Calculated properties

We ran r2SCAN+rVV10 on a free-standing (0001) film of 7 cation layers cut from wurtzite (P63mc) ZnO (2×2 cell, with 2 × (OH⁻ added on the positive face and H⁺ added on the negative face) per 36 Å² cell) (remark: not checked against measurements; sensitive to the arrangement of H; the k-mesh can miss a band edge) and found that its ionisation energy (polarization's positive face) is 4.25 eV, its ionisation energy (polarization's negative face) is 4.67 eV, its electron affinity (polarization's positive face) is 3.02 eV, its electron affinity (polarization's negative face) is 3.44 eV and its computed band gap (counting any surface states) is 1.23 eV.

We ran one-shot HSE06 on r2SCAN+rVV10 orbitals and geometries on a freestanding (-111)-oriented monoclinic Hf0.5Zr0.5O2 (P21/c) thin film with a thickness of 6 cation layers (Hf and Zr in alternate planes, with 2 H2O taken up on each face, doped with 1 Si for Hf per 44 Å² cell, dopants in the outermost cation layer at the face with the higher vacuum level before doping) (remark: not checked against measurements; includes a lasting rearrangement of the host; sensitive to the arrangement of H; the k-mesh can miss a band edge) and found that its ionisation energy (face with the higher vacuum level before doping) is 7.02 eV, its ionisation energy (face with the lower vacuum level before doping) is 7.28 eV, its electron affinity (face with the higher vacuum level before doping) is 1.51 eV, its electron affinity (face with the lower vacuum level before doping) is 1.77 eV and its computed band gap (counting any surface states) is 5.51 eV.

We ran r2SCAN+rVV10 on a free-standing (100) film of 6 cation layers cut from polar orthorhombic (Pca21) Hf0.5Zr0.5O2 (polar axis c, Hf and Zr in alternate planes, 1×2 cell, bare, doped with 1 Ba for Hf and 1 O vacancy per 51 Å² cell, dopants in the outermost cation layer at the face with the lower vacuum level before doping) (remark: not checked against measurements; the k-mesh can miss a band edge) and found that its ionisation energy (face with the higher vacuum level before doping) is 7.59 eV, its ionisation energy (face with the lower vacuum level before doping) is 5.55 eV, its electron affinity (face with the higher vacuum level before doping) is 4.12 eV, its electron affinity (face with the lower vacuum level before doping) is 2.08 eV and its computed band gap (counting any surface states) is 3.47 eV.

We ran r2SCAN+rVV10 on a free-standing fluorite (Fm-3m) CeO2(111) slab with 6 cation layers (1×2 cell, bare, doped with 1 Zr for Ce per 102 Å² cell, dopants in the outermost cation layer) (remark: not checked against measurements; the k-mesh can miss a band edge) and found that its ionisation energy (face near the dopants) is 6.48 eV, its ionisation energy (far face) is 6.46 eV, its electron affinity (face near the dopants) is 4.51 eV, its electron affinity (far face) is 4.49 eV and its computed band gap (counting any surface states) is 1.97 eV.

When a free-standing (111) film of 6 cation layers cut from polar orthorhombic (Pca21) HfO2 (polar axis c, with 1 × (OH⁻ added on the positive face and H⁺ added on the negative face), doped with 2 N for O and 1 O vacancy per 45 Å² cell, dopants in the outermost cation layer at the polarization's negative face) is calculated with one-shot HSE06 on r2SCAN+rVV10 orbitals and geometries (remark: not checked against measurements; includes a lasting rearrangement of the host; sensitive to the arrangement of H; the k-mesh can miss a band edge), the ionisation energy (polarization's positive face) is 6.84 eV, the ionisation energy (polarization's negative face) is 6.62 eV, the electron affinity (polarization's positive face) is 1.75 eV, the electron affinity (polarization's negative face) is 1.53 eV and the computed band gap (counting any surface states) is 5.09 eV.

When a freestanding (001)-oriented film of θ-phase Al2O3 (C2/m, 4 cation layers thick) (indexed on a 11.8 × 2.9 × 5.6 Å cell, bare) is calculated with one-shot HSE06 on r2SCAN+rVV10 orbitals and geometries (remark: this method missed its lab check; it may have no barrier to the lower form; only metastable; the k-mesh can miss a band edge), the ionisation energy (from the bulk band edge, face with the higher vacuum level) is 10.73 eV and the ionisation energy (from the bulk band edge, face with the lower vacuum level) is 8.36 eV.

When an unsupported (111) nanosheet comprising 5 cationic layers of orthorhombic Pca21-ZrO2 (polar axis c, with 1 HCl taken up on each face per 46 Å² cell) is calculated with one-shot HSE06 on r2SCAN+rVV10 orbitals and geometries (remark: this method missed its lab check; it may have no barrier to the lower form; sensitive to the arrangement of H; only metastable; the k-mesh can miss a band edge), the ionisation energy (from the bulk band edge, polarization's positive face) is 8.28 eV.

We ran one-shot HSE06 on r2SCAN+rVV10 orbitals and geometries on a free-standing (001) film of 6 cation layers cut from polar orthorhombic (Pca21) ZrO2 (polar axis c, 1×2 cell, with 2 × (OH⁻ added on the positive face and H⁺ added on the negative face), doped with 2 Ga for Zr and 1 O vacancy per 53 Å² cell, dopants in the outermost cation layer at the polarization's positive face) (remark: not checked against measurements; includes a lasting rearrangement of the host; sensitive to the arrangement of H; the k-mesh can miss a band edge) and found that its ionisation energy (polarization's positive face) is 7.30 eV, its ionisation energy (polarization's negative face) is 6.69 eV, its electron affinity (polarization's positive face) is 2.17 eV, its electron affinity (polarization's negative face) is 1.55 eV and its computed band gap (counting any surface states) is 5.13 eV.

We ran r2SCAN+rVV10 on an unsupported (010) nanosheet comprising 6 cationic layers of orthorhombic Pca21-HfO2 (polar axis c, 2×1 cell, bare, doped with 2 La for Hf and 1 O vacancy per 53 Å² cell, dopants in the outermost cation layer at the face with the higher vacuum level before doping) (remark: not checked against measurements; includes a lasting rearrangement of the host; the k-mesh can miss a band edge) and found that its ionisation energy (face with the higher vacuum level before doping) is 5.77 eV, its ionisation energy (face with the lower vacuum level before doping) is 8.12 eV, its electron affinity (face with the higher vacuum level before doping) is 1.75 eV, its electron affinity (face with the lower vacuum level before doping) is 4.09 eV and its computed band gap (counting any surface states) is 4.03 eV.

We ran one-shot HSE06 on r2SCAN+rVV10 orbitals and geometries on a free-standing (101) film of 6 cation layers cut from rutile (P42/mnm) GeO2 (2×1 cell, with 1 × (3 O replaced by 2 N) on each face per 46 Å² cell) (remark: this method missed its lab check; the k-mesh can miss a band edge) and found that its ionisation energy (from the bulk band edge, mean of both faces) is 9.12 eV.

When a freestanding (111)-oriented monoclinic Hf0.5Zr0.5O2 (P21/c) thin film with a thickness of 6 cation layers (Hf and Zr in alternate planes, bare, doped with 1 Ge for Hf per 49 Å² cell, dopants in the outermost cation layer) is calculated with r2SCAN+rVV10 (remark: not checked against measurements; includes a lasting rearrangement of the host; the k-mesh can miss a band edge), the ionisation energy (face near the dopants) is 7.42 eV, the ionisation energy (far face) is 7.04 eV, the electron affinity (face near the dopants) is 3.31 eV, the electron affinity (far face) is 2.94 eV and the computed band gap (counting any surface states) is 4.11 eV.

We ran HSE06 on r2SCAN+rVV10 geometries on a free-standing fluorite (Fm-3m) CeO2(100) slab with 6 cation layers (with 1 × (O replaced by 2 F) on each face per 29 Å² cell) (remark: this method missed its lab check; the k-mesh can miss a band edge) and found that its ionisation energy (from the bulk band edge, mean of both faces) is 8.68 eV.

When a substrate-free ultrathin film of anatase-type TiO2 (parent space group I41/amd, (101) orientation, 6 cation layers) (2×1 cell, bare, doped with 1 Zr for Ti per 39 Å² cell, dopants in the second cation layer) is calculated with r2SCAN+rVV10 (remark: not checked against measurements; the k-mesh can miss a band edge), the ionisation energy (face near the dopants) is 7.77 eV, the ionisation energy (far face) is 7.69 eV, the electron affinity (face near the dopants) is 5.13 eV, the electron affinity (far face) is 5.05 eV and the computed band gap (counting any surface states) is 2.64 eV.

We ran r2SCAN+rVV10 on a freestanding (011)-oriented monoclinic Hf0.5Zr0.5O2 (P21/c) thin film with a thickness of 8 cation layers (Hf and Zr in alternate planes, with 3 × (O replaced by 2 F) on each face per 38 Å² cell) (remark: the same calculation in HSE06 missed its lab check; the k-mesh can miss a band edge) and found that its ionisation energy (from the bulk band edge, mean of both faces) is 9.75 eV.

We ran one-shot HSE06 on r2SCAN+rVV10 orbitals and geometries on a free-standing (110) film of 10 cation layers cut from rock salt (Fm-3m) AlN (2×2 cell, with 5 H2O taken up on each face per 46 Å² cell) (remark: not checked against measurements; some molecules are loosely bound and turn easily; sensitive to the arrangement of H; the k-mesh can miss a band edge) and found that its ionisation energy (mean of both faces) is 3.54 eV, its electron affinity (mean of both faces) is 0.71 eV and its computed band gap (counting any surface states) is 2.82 eV.

We ran r2SCAN+rVV10 on a free-standing fluorite (Fm-3m) CeO2(111) slab with 6 cation layers (1×2 cell, bare, doped with 1 Hf for Ce per 102 Å² cell, dopants in the outermost cation layer) (remark: not checked against measurements; the k-mesh can miss a band edge) and found that its ionisation energy (face near the dopants) is 6.45 eV, its ionisation energy (far face) is 6.41 eV, its electron affinity (face near the dopants) is 4.52 eV, its electron affinity (far face) is 4.49 eV and its computed band gap (counting any surface states) is 1.93 eV.

We ran r2SCAN+rVV10 on a freestanding (-111)-oriented monoclinic HfO2 (P21/c) thin film with a thickness of 6 cation layers (with 2 H2O taken up on each face, doped with 2 Gd for Hf and 1 O vacancy per 44 Å² cell, dopants in the middle layers) (remark: not checked against measurements; sensitive to the arrangement of H; the k-mesh can miss a band edge; 4f levels left out) and found that its ionisation energy (face with the higher vacuum level) is 6.58 eV, its ionisation energy (face with the lower vacuum level) is 6.02 eV, its electron affinity (face with the higher vacuum level) is 2.60 eV, its electron affinity (face with the lower vacuum level) is 2.03 eV and its computed band gap (counting any surface states) is 3.99 eV.

When a free-standing (001) film of 6 cation layers cut from polar orthorhombic (Pca21) Hf0.5Zr0.5O2 (polar axis c, Hf and Zr in alternate planes, 1×2 cell, with 2 × (OH⁻ added on the positive face and H⁺ added on the negative face), doped with 1 Y for Hf and 1 interstitial H per 53 Å² cell, dopants in the outermost cation layer at the polarization's negative face) is calculated with r2SCAN+rVV10 (remark: not checked against measurements; sensitive to the arrangement of H; the k-mesh can miss a band edge), the ionisation energy (polarization's positive face) is 6.82 eV, the ionisation energy (polarization's negative face) is 5.61 eV, the electron affinity (polarization's positive face) is 2.65 eV, the electron affinity (polarization's negative face) is 1.44 eV and the computed band gap (counting any surface states) is 4.17 eV.

When a freestanding (-111)-oriented monoclinic Hf0.5Zr0.5O2 (P21/c) thin film with a thickness of 6 cation layers (Hf and Zr in alternate planes, bare, doped with 1 Mg for Hf and 1 O vacancy per 44 Å² cell, dopants in the outermost cation layer) is calculated with one-shot HSE06 on r2SCAN+rVV10 orbitals and geometries (remark: not checked against measurements; the k-mesh can miss a band edge), the ionisation energy (face near the dopants) is 7.32 eV, the ionisation energy (far face) is 7.58 eV, the electron affinity (face near the dopants) is 2.17 eV, the electron affinity (far face) is 2.43 eV and the computed band gap (counting any surface states) is 5.15 eV.

We ran one-shot HSE06 on r2SCAN+rVV10 orbitals and geometries on a freestanding 6-cation-layer (100) slab cleaved from bulk C2/m β-Ga2O3 (indexed on a 12.2 × 3.0 × 5.8 Å cell, 2×1 cell, bare, doped with 1 Si for Ga and 1 N for O per 35 Å² cell, dopants in the middle layers) (remark: not checked against measurements; the k-mesh can miss a band edge) and found that its ionisation energy (face with the higher vacuum level) is 7.88 eV, its ionisation energy (face with the lower vacuum level) is 7.18 eV, its electron affinity (face with the higher vacuum level) is 4.69 eV, its electron affinity (face with the lower vacuum level) is 3.99 eV and its computed band gap (counting any surface states) is 3.19 eV.

When an isolated slab with 6 metal-atom layers built from bulk antipolar Pbca ZrO2 in the (001) orientation (indexed on a 10.1 × 5.3 × 5.1 Å cell, bare, doped with 2 La for Zr and 1 O vacancy per 53 Å² cell, dopants in the middle layers) is calculated with r2SCAN+rVV10 (remark: not checked against measurements; the doped film is only metastable; the k-mesh can miss a band edge), the ionisation energy (face with the higher vacuum level) is 7.03 eV, the ionisation energy (face with the lower vacuum level) is 6.54 eV, the electron affinity (face with the higher vacuum level) is 3.39 eV, the electron affinity (face with the lower vacuum level) is 2.90 eV and the computed band gap (counting any surface states) is 3.64 eV.

We ran r2SCAN+rVV10 on an unsupported (111) nanosheet comprising 6 cationic layers of orthorhombic Pca21-HfO2 (polar axis c, 1×2 cell, with 2 × (OH⁻ added on the positive face and H⁺ added on the negative face), doped with 2 Al for Hf and 1 O vacancy per 90 Å² cell, dopants in the middle layers) (remark: not checked against measurements; sensitive to the arrangement of H; the k-mesh can miss a band edge) and found that its ionisation energy (polarization's positive face) is 6.47 eV, its ionisation energy (polarization's negative face) is 6.02 eV, its electron affinity (polarization's positive face) is 2.10 eV, its electron affinity (polarization's negative face) is 1.66 eV and its computed band gap (counting any surface states) is 4.36 eV.

We ran one-shot HSE06 on r2SCAN+rVV10 orbitals and geometries on a free-standing (001) film of 6 cation layers cut from monoclinic (P21/c) ZrO2 (2×1 cell, bare, doped with 1 Nb for Zr and 1 N for O per 54 Å² cell, dopants in the second cation layer) (remark: not checked against measurements; the k-mesh can miss a band edge) and found that its ionisation energy (face near the dopants) is 8.65 eV, its ionisation energy (far face) is 8.50 eV, its electron affinity (face near the dopants) is 3.73 eV, its electron affinity (far face) is 3.58 eV and its computed band gap (counting any surface states) is 4.92 eV.

When a freestanding rutile-type TiO2 (P42/mnm) nanosheet with (110) faces and a thickness of 6 cation layers (2×1 cell, bare, doped with 2 N for O and 1 O vacancy per 38 Å² cell, dopants in the second cation layer) is calculated with one-shot HSE06 on r2SCAN+rVV10 orbitals and geometries (remark: not checked against measurements; the k-mesh can miss a band edge), the ionisation energy (face near the dopants) is 7.10 eV and the ionisation energy (far face) is 8.12 eV.